ordered AuSe₀.₅S₀.₅ (space group Cm), at 300 K by r2SCAN+rVV10 → lattice thermal conductivity along the a axis within a single 100 nm grain 1.6 W/m-K, grain-interior phonon thermal conductivity parallel to b at 100 nm grain size 11 W/m-K, κL along c in a single 100 nm grain 5.3 W/m-K
BaIn₂Te₄ (space group P4/nbm), at 300 K by r2SCAN+rVV10 → lattice thermal conductivity along the a axis within a single 100 nm grain 0.88 W/m-K, grain-interior phonon thermal conductivity parallel to b at 100 nm grain size 0.88 W/m-K, κL along c in a single 100 nm grain 1.5 W/m-K
Y3IrO6 (space group R-3), at 600 K by DFT-r2SCAN → lattice thermal conductivity along the a axis within a single 100 nm grain 3.4 W/m-K, grain-interior phonon thermal conductivity parallel to b at 100 nm grain size 3.4 W/m-K, κL along c in a single 100 nm grain 2.5 W/m-K
Sc₂Se₃ (space group P2₁/m), at 300 K by r2SCAN+rVV10 → lattice thermal conductivity along the a axis within a single 100 nm grain 1.8 W/m-K, grain-interior phonon thermal conductivity parallel to b at 100 nm grain size 4.3 W/m-K, κL along c in a single 100 nm grain 1.6 W/m-K
HfTiSi₂O₈ (space group I-4m2), at 300 K by DFT-r2SCAN → lattice thermal conductivity along the a axis within a single 100 nm grain 7.1 W/m-K, grain-interior phonon thermal conductivity parallel to b at 100 nm grain size 7.1 W/m-K, κL along c in a single 100 nm grain 6.9 W/m-K
TlFeSe₂ (space group C2/m), at 300 K by r2SCAN+rVV10 → lattice thermal conductivity along the a axis within a single 100 nm grain 0.26 W/m-K, grain-interior phonon thermal conductivity parallel to b at 100 nm grain size 1.3 W/m-K, κL along c in a single 100 nm grain 0.25 W/m-K
NdFe₃(BO₃)₄ (space group R32), at 600 K by r2SCAN+U → lattice thermal conductivity along the a axis within a single 100 nm grain 2.1 W/m-K, grain-interior phonon thermal conductivity parallel to b at 100 nm grain size 2.1 W/m-K, κL along c in a single 100 nm grain 1.8 W/m-K
Mg₂ZnSeS₂ (space group Cmc2₁), at 600 K by DFT-r2SCAN → lattice thermal conductivity along the a axis within a single 100 nm grain 2.7 W/m-K, grain-interior phonon thermal conductivity parallel to b at 100 nm grain size 3.0 W/m-K, κL along c in a single 100 nm grain 4.0 W/m-K
SnP₂Se₆ (space group R3), at 300 K by r2SCAN+rVV10 → lattice thermal conductivity along the a axis within a single 100 nm grain 1.9 W/m-K, grain-interior phonon thermal conductivity parallel to b at 100 nm grain size 1.9 W/m-K, κL along c in a single 100 nm grain 0.51 W/m-K
BaYAgS₃ (space group Cmcm), at 600 K by DFT-r2SCAN → lattice thermal conductivity along the a axis within a single 100 nm grain 1.2 W/m-K, grain-interior phonon thermal conductivity parallel to b at 100 nm grain size 0.53 W/m-K, κL along c in a single 100 nm grain 0.77 W/m-K
ordered Sr₀.₂₅Ca₀.₇₅Se (space group Cmmm), at 600 K by r2SCAN+rVV10 → lattice thermal conductivity along the a axis within a single 100 nm grain 3.2 W/m-K, grain-interior phonon thermal conductivity parallel to b at 100 nm grain size 2.8 W/m-K, κL along c in a single 100 nm grain 3.4 W/m-K
ZnNiFe₄O₈ (space group R3m), at 600 K by r2SCAN+U → lattice thermal conductivity along the a axis within a single 100 nm grain 2.7 W/m-K, grain-interior phonon thermal conductivity parallel to b at 100 nm grain size 2.7 W/m-K, κL along c in a single 100 nm grain 2.1 W/m-K
NaTbO₂ (space group I4₁/amd), at 600 K by DFT-r2SCAN → lattice thermal conductivity along the a axis within a single 100 nm grain 2.1 W/m-K, grain-interior phonon thermal conductivity parallel to b at 100 nm grain size 2.1 W/m-K, κL along c in a single 100 nm grain 2.1 W/m-K
Ba₃MgRh₂O₉ (space group P6₃/mmc), at 600 K by DFT-r2SCAN → lattice thermal conductivity along the a axis within a single 100 nm grain 1.6 W/m-K, grain-interior phonon thermal conductivity parallel to b at 100 nm grain size 1.6 W/m-K, κL along c in a single 100 nm grain 1.7 W/m-K
Cu2FeSn3S8 (space group R-3m), at 300 K by DFT-r2SCAN → lattice thermal conductivity along the a axis within a single 100 nm grain 2.4 W/m-K, grain-interior phonon thermal conductivity parallel to b at 100 nm grain size 2.4 W/m-K, κL along c in a single 100 nm grain 1.5 W/m-K
Ba₂TiOF₆ (space group Cc), at 300 K by DFT-r2SCAN → lattice thermal conductivity along the a axis within a single 100 nm grain 1.3 W/m-K, grain-interior phonon thermal conductivity parallel to b at 100 nm grain size 1.0 W/m-K, κL along c in a single 100 nm grain 1.8 W/m-K
delta-GaSe, at 600 K by r2SCAN+rVV10 → lattice thermal conductivity along the a axis within a single 100 nm grain 6.9 W/m-K, grain-interior phonon thermal conductivity parallel to b at 100 nm grain size 6.9 W/m-K, κL along c in a single 100 nm grain 0.41 W/m-K
CoGe(BO₃)₂ (space group R-3), at 300 K by r2SCAN+U → lattice thermal conductivity along the a axis within a single 100 nm grain 13 W/m-K, grain-interior phonon thermal conductivity parallel to b at 100 nm grain size 13 W/m-K, κL along c in a single 100 nm grain 8.3 W/m-K
Ba2Cu(PO4)2 (space group C2/m), at 600 K by DFT-r2SCAN → lattice thermal conductivity along the a axis within a single 100 nm grain 1.2 W/m-K, grain-interior phonon thermal conductivity parallel to b at 100 nm grain size 1.6 W/m-K, κL along c in a single 100 nm grain 1.1 W/m-K
LuTiO3Cl (space group C2/m), at 600 K by DFT-r2SCAN → lattice thermal conductivity along the a axis within a single 100 nm grain 1.8 W/m-K, grain-interior phonon thermal conductivity parallel to b at 100 nm grain size 2.8 W/m-K, κL along c in a single 100 nm grain 1.1 W/m-K
CuGa₂AsSe₂ (space group I-4m2), at 600 K by DFT-r2SCAN → lattice thermal conductivity along the a axis within a single 100 nm grain 2.9 W/m-K, grain-interior phonon thermal conductivity parallel to b at 100 nm grain size 2.9 W/m-K, κL along c in a single 100 nm grain 1.6 W/m-K
La₂ZnS₄ (space group Pnma), at 600 K by r2SCAN+rVV10 → lattice thermal conductivity along the a axis within a single 100 nm grain 0.70 W/m-K, grain-interior phonon thermal conductivity parallel to b at 100 nm grain size 1.1 W/m-K, κL along c in a single 100 nm grain 0.91 W/m-K
LuBi₂O₄I (space group P4/mmm), at 300 K by DFT-r2SCAN → lattice thermal conductivity along the a axis within a single 100 nm grain 5.1 W/m-K, grain-interior phonon thermal conductivity parallel to b at 100 nm grain size 5.1 W/m-K, κL along c in a single 100 nm grain 0.78 W/m-K
Ca₅V₃O₁₂F (space group P-1), at 300 K by DFT-r2SCAN → lattice thermal conductivity along the a axis within a single 100 nm grain 1.1 W/m-K, grain-interior phonon thermal conductivity parallel to b at 100 nm grain size 1.1 W/m-K, κL along c in a single 100 nm grain 1.1 W/m-K
Ba₃CoTa₂O₉ (space group P-3m1), at 300 K by r2SCAN+U → lattice thermal conductivity along the a axis within a single 100 nm grain 4.3 W/m-K, grain-interior phonon thermal conductivity parallel to b at 100 nm grain size 4.3 W/m-K, κL along c in a single 100 nm grain 3.5 W/m-K
Sr₃ZnCoO₆ (space group C2/c), at 300 K by r2SCAN+U → lattice thermal conductivity along the a axis within a single 100 nm grain 3.4 W/m-K, grain-interior phonon thermal conductivity parallel to b at 100 nm grain size 2.5 W/m-K, κL along c in a single 100 nm grain 3.0 W/m-K
BaAgSb (space group P63/mmc), at 300 K by r2SCAN+rVV10 → lattice thermal conductivity along the a axis within a single 100 nm grain 2.4 W/m-K, grain-interior phonon thermal conductivity parallel to b at 100 nm grain size 2.4 W/m-K, κL along c in a single 100 nm grain 1.7 W/m-K
K4MnMo4O15 (space group P-3), at 300 K by r2SCAN+U → lattice thermal conductivity along the a axis within a single 100 nm grain 0.93 W/m-K, grain-interior phonon thermal conductivity parallel to b at 100 nm grain size 0.93 W/m-K, κL along c in a single 100 nm grain 0.71 W/m-K
PtSeS (space group C2/m), at 300 K by r2SCAN+rVV10 → lattice thermal conductivity along the a axis within a single 100 nm grain 1.5 W/m-K, grain-interior phonon thermal conductivity parallel to b at 100 nm grain size 31 W/m-K, κL along c in a single 100 nm grain 25 W/m-K
Ca₂Zr₃O₈ (space group C2/m), at 300 K by DFT-r2SCAN → lattice thermal conductivity along the a axis within a single 100 nm grain 3.0 W/m-K, grain-interior phonon thermal conductivity parallel to b at 100 nm grain size 4.5 W/m-K, κL along c in a single 100 nm grain 4.8 W/m-K
ordered K₀.₇₅Li₀.₂₅Si (space group Pnma), at 300 K by DFT-r2SCAN → lattice thermal conductivity along the a axis within a single 100 nm grain 0.53 W/m-K, grain-interior phonon thermal conductivity parallel to b at 100 nm grain size 0.55 W/m-K, κL along c in a single 100 nm grain 0.48 W/m-K
MgMnN₂ (space group R-3m), at 300 K by DFT-r2SCAN → lattice thermal conductivity along the a axis within a single 100 nm grain 24 W/m-K, grain-interior phonon thermal conductivity parallel to b at 100 nm grain size 24 W/m-K, κL along c in a single 100 nm grain 12 W/m-K